Simulation summary

Compound & Method & Hirshfeld atomic charge on rhodium in reactant 1 [e] & R_Si–H (reacting bond in reactant 2) [Å] & MBO of the reacting Si–H bond in reactant 2 & Hirshfeld charge of the silicon atom in the second reactant [e] \\
\hline
gas-phase oxidative addition of SiHCl3 to RhCl(CO)2 to form RhH(SiCl3)Cl(CO)2 & ωB97X-D3(BJ) & 0.27 & 1.47 & 0.94 & 0.35 \\